Simulation summary

crystal; space group; system; theory; remark; result
ScIrGa2 (110) surface; Cmcm; 3.8 Å thin film; r2SCAN meta-GGA; -; "average distance from each atom to its closest neighbor 2.429 Å; slab thickness between the outermost nuclei 2.521 Å; separation of the closest pair of atoms 2.342 Å"
MnAu3; -; (100)-cut slab, thickness ~8 Å, Ag replacing the outermost Au atoms; DFT (PBEsol); -; "average distance from each atom to its closest neighbor 2.765 Å; separation of the outermost nuclei along the surface normal 6.067 Å; distance from a substituent to the closest unsubstituted atom of the slab 2.816 Å"
TiNbSi4; F222; (110) surface, 8.3 Å film; DFT (PBEsol); -; "average distance from each atom to its closest neighbor 2.494 Å; slab thickness between the outermost nuclei 7.441 Å; separation of the closest pair of atoms 2.428 Å"
Pb3TeO4I2 (010) surface; Amm2; 8.6 Å thin film; HSE06 hybrid DFT; -; "average distance from each atom to its closest neighbor 2.334 Å; slab thickness between the outermost nuclei 8.846 Å; separation of the closest pair of atoms 1.879 Å"
MgCdHgS3; Imm2; (010) surface, 8.2 Å film; HSE06 hybrid DFT; -; "average distance from each atom to its closest neighbor 2.449 Å; slab thickness between the outermost nuclei 6.561 Å; separation of the closest pair of atoms 2.375 Å"
NbInS2 (11-20) surface; P-6m2; 8.2 Å thin film; r2SCAN meta-GGA; -; "average distance from each atom to its closest neighbor 2.526 Å; slab thickness between the outermost nuclei 6.973 Å; separation of the closest pair of atoms 2.380 Å"
NiB4 (11-20) surface; R-3m; 5.8 Å thin film; r2SCAN meta-GGA; -; "average distance from each atom to its closest neighbor 1.717 Å; slab thickness between the outermost nuclei 4.204 Å; separation of the closest pair of atoms 1.619 Å"
FeCN2 (iron cyanamide); P6_3/mmc; (11-20) surface, 4.6 Å thin film; DFT (PBEsol); not the ground state; "average distance from each atom to its closest neighbor 1.412 Å; slab thickness between the outermost nuclei 3.097 Å; separation of the closest pair of atoms 1.225 Å"
Bi2AsS (11-20) surface; R-3m; 6.0 Å thin film; r2SCAN meta-GGA; -; "average distance from each atom to its closest neighbor 2.731 Å; slab thickness between the outermost nuclei 4.252 Å; separation of the closest pair of atoms 2.674 Å"
AlB2-type MgB2; P6/mmm; (10-11) surface, 10.6 Å film; r2SCAN meta-GGA; -; "average distance from each atom to its closest neighbor 1.937 Å; slab thickness between the outermost nuclei 8.898 Å; separation of the closest pair of atoms 1.622 Å"
Nb3Si2 (101) surface; P4/mbm; 6.2 Å thin film; r2SCAN meta-GGA; -; "average distance from each atom to its closest neighbor 2.512 Å; slab thickness between the outermost nuclei 5.513 Å; separation of the closest pair of atoms 2.365 Å"
TiAuZn2 (110) surface; F-43m; 11.0 Å thin film; r2SCAN meta-GGA; -; "average distance from each atom to its closest neighbor 2.629 Å; slab thickness between the outermost nuclei 9.822 Å; separation of the closest pair of atoms 2.613 Å"